Computed values

| Formula | Symmetry | Case | Method | Cubic forces at classical thermal displacements percent of harmonic | Four phonon percent of heat carrying phonons scattering | Tunnelling percent of conductivity |
|---|---|---|---|---|---|---|
| Ag2 Ge1 Ni1 S4 | P1 | temp. 300 K | r2SCAN | 23 | 24 | 22 |
| Bi2 Hf2 Ni4 Sb2 Zr1 | I-42m | temp. 600 K | r2SCAN | 19 | 5 | 5 |